r²SCAN with HSE06's shift predicts that amorphous Si–Al–La–O (26.7 at.% Si, 4.5 at.% Al, 3.5 at.% La and 65.3 at.% O) (remark: a learned potential made the glass) has a refractive index at 633 nm of 1.564.
r²SCAN+rVV10 gives amorphous Hf–Nb–O (24 at.% Hf, 8 at.% Nb and 68 at.% O) (remark: a learned potential made the glass) a density ρ of 8.276 g/cc, a Young's modulus of 137 GPa, an average coordination number of the cations of 6.43, a bond length averaged over all bonds of 2.085 Å and a formation energy per atom of -3.49 eV atom⁻¹.
r²SCAN with HSE06's shift predicts that amorphous Al54Hf41Ta5 oxide (remark: a learned potential made the glass) has a calculated Eg (Tauc) of 5.36 eV and a refractive index at 633 nm of 1.905.
r²SCAN with HSE06's shift gives amorphous Ge25Sb9Se66 (remark: a learned potential made the glass; this method failed a lab check: Tauc gap, between like materials) a calculated Eg (Tauc) of 1.79 eV.